{"compound": "O₄Sn₃Zn", "space_group": "Amm2", "system": "-2% biaxial strain parallel to (001)", "method": "HSE06+D3", "calculated smallest direct gap [eV]": 2.782, "energy relative to the unstrained cell [meV/atom]": 8.668, "mean in-plane stress, positive in tension [GPa]": -3.854}
{"compound": "KPo₂Y", "space_group": "P6₃/mmc", "method": "hybrid DFT (HSE06)", "calculated smallest direct gap [eV]": 2.377}